Computed values

## BiSbTe₃ (P2/m), Be-on-Sb substitution (Be_Sb), an ordered alloy
HSE06 hybrid DFT results
remark: this method missed its lab check
highest stable charge: 0.00 e
lowest stable charge: -1 e

## zircon (O₄SiZr), Au-on-Zr substitution (Au_Zr)
DD-RSH-CAM results
remark: the carriers may be the host's own; a charge may not be stable; a further charge may be stable
highest stable charge: 3 e

## tetragonal PbTiO3 (P4mm), Cd on Ti's site
r2SCAN with HSE06 band edges results
remark: a further charge may be stable
highest stable charge: 0.00 e
lowest stable charge: -2 e

## zinc-blende CdS (F-43m), Pb-on-Cd substitution (Pb_Cd)
HSE06 hybrid DFT results
remark: a further charge may be stable
highest stable charge: 2 e
lowest stable charge: 0.00 e

## ordered Mg₀.₁₂₅Zn₀.₈₇₅Se (F-43m), C-on-Zn substitution (C_Zn), an ordered alloy, on the 24g site with 4 Se neighbours at a mean 2.46 Å
DD-RSH-CAM results
highest stable charge: 2 e
lowest stable charge: -1 e

## Al2SbAs (P-4m2), Hf on Al's site, an ordered alloy
DD-RSH-CAM results
remark: a further charge may be stable; this method missed its lab check
highest stable charge: 1 e
lowest stable charge: 0.00 e

## ordered Mg₀.₅Zn₀.₅O (Pmc2₁), Y-on-Mg substitution (Y_Mg), an ordered alloy
HSE06 hybrid DFT results
remark: a further charge may be stable; this method missed its lab check
highest stable charge: 1 e
lowest stable charge: 0.00 e

## wurtzite BeO (P63mc), interstitial K
DD-RSH-CAM results
remark: a lower state may be missing; the carriers may be the host's own; a further charge may be stable; this method missed its lab check
highest stable charge: 1 e

## CN₄Si₂ (Aea2), W-on-C substitution (W_C)
r2SCAN with HSE06 band edges results
remark: a further charge may be stable
highest stable charge: 2 e

## MgZnSe2 (P-4m2), Ge on Zn's site, an ordered alloy
DD-RSH-CAM results
highest stable charge: 2 e
lowest stable charge: 0.00 e

## GaAlSb2 (P-4m2), K on Ga's site, an ordered alloy
DD-RSH-CAM results
remark: a further charge may be stable
highest stable charge: 0.00 e
lowest stable charge: -2 e

## rutile MgF2 (P42/mnm), Er on Mg's site
DD-RSH-CAM results
remark: a lower state may be missing; a further charge may be stable; this method missed its lab check
highest stable charge: 1 e
lowest stable charge: -1 e

## GaSb, Ag at an interstitial site (Agᵢ)
HSE06 hybrid DFT results
remark: a lower state may be missing; this method missed its lab check
highest stable charge: 1 e
lowest stable charge: 0.00 e

## inverse spinel O₄SnZn₂ (P4₁22), Ir-on-Zn substitution (Ir_Zn), on the 4a site with 6 O neighbours at a mean 2.13 Å
HSE06 hybrid DFT results
highest stable charge: 3 e
lowest stable charge: 0.00 e

## ordered Hf₀.₅Zr₀.₅O₂ (Cmmm), Cr-on-Zr substitution (Cr_Zr)
r2SCAN with HSE06 band edges results
remark: this method missed its lab check
highest stable charge: 2 e
lowest stable charge: -2 e

## ordered Ga₀.₂₅Al₀.₇₅P (P-43m), Ru at an interstitial site (Ruᵢ), an ordered alloy
HSE06 hybrid DFT results
remark: a lower state may be missing; a further charge may be stable; this method missed its lab check
highest stable charge: 2 e

## rock-salt PbSe (Fm-3m), N on Se's site
r2SCAN+rVV10 with HSE06 band edges results
remark: this method missed its lab check
highest stable charge: 0.00 e
lowest stable charge: -1 e

## rhombohedral BaO₃Ti, Bi-on-Ti substitution (Bi_Ti)
HSE06 hybrid DFT results
remark: this method missed its lab check
highest stable charge: 1 e
lowest stable charge: -1 e

## HfSiO4 (I41/amd), As on O's site
DD-RSH-CAM results
remark: the carriers may be the host's own; a charge may not be stable; this method missed its lab check
highest stable charge: 7 e

## ordered In₀.₅Al₀.₅P (P-4m2), Ni at an interstitial site (Niᵢ)
DD-RSH-CAM results
remark: a lower state may be missing; a further charge may be stable; this method missed its lab check
highest stable charge: 2 e
lowest stable charge: 0.00 e

## beta-N₄Si₃, C-on-Si substitution (C_Si)
DD-RSH-CAM results
highest stable charge: 1 e

## zinc-blende SZn, Pb-on-Zn substitution (Pb_Zn)
r2SCAN with HSE06 band edges results
remark: a further charge may be stable
highest stable charge: 2 e
lowest stable charge: 0.00 e

## luzonite Ga₀.₇₅Al₀.₂₅As (P-43m), Au at an interstitial site (Auᵢ), an ordered alloy
r2SCAN with HSE06 band edges results
remark: a lower state may be missing
highest stable charge: 1 e
lowest stable charge: -1 e

## ordered Mg₀.₂₅Zn₀.₇₅Se (P-43m), Pt at an interstitial site (Ptᵢ), an ordered alloy
HSE06 hybrid DFT results
remark: a lower state may be missing; this method missed its lab check
highest stable charge: 2 e
lowest stable charge: 0.00 e

## rutile SnO2 (P42/mnm), Pt on Sn's site
HSE06 hybrid DFT results
remark: a charge may not be stable
highest stable charge: 2 e

## rhombohedral Bi2Se3 (R-3m), Sb on Se's site, on the 6c site with 3 Bi neighbours at a mean 2.85 Å
r2SCAN+rVV10 with HSE06 band edges results
remark: a further charge may be stable; a charge may not be stable; this method missed its lab check
highest stable charge: 5 e
lowest stable charge: -1 e

## rhombohedral LaAlO3 (R-3c), Ge on Al's site
HSE06 hybrid DFT results
remark: a lower state may be missing; a charge may not be stable; a further charge may be stable; this method missed its lab check
highest stable charge: 1 e
lowest stable charge: -1 e

## trigonal Te, Fe at an interstitial site (Feᵢ)
HSE06 hybrid DFT results
remark: a lower state may be missing; a charge may not be stable; a further charge may be stable; this method missed its lab check
highest stable charge: 2 e

## ordered Sc₀.₁₂₅Al₀.₈₇₅N (Cm), C-on-N substitution (C_N), an ordered alloy, on the 4b site with 3 Al + 1 Sc neighbours at a mean 1.91 Å
HSE06 hybrid DFT results
remark: a further charge may be stable; a charge may not be stable; the carriers may be the host's own; not checked against measurements
highest stable charge: 5 e

## ordered Ga₀.₈₇₅Al₀.₁₂₅As (F-43m), Si-on-As substitution (Si_As), an ordered alloy, on the 16e site with 4 Ga neighbours at a mean 2.46 Å
DD-RSH-CAM results
remark: this method missed its lab check
highest stable charge: 0.00 e
lowest stable charge: -1 e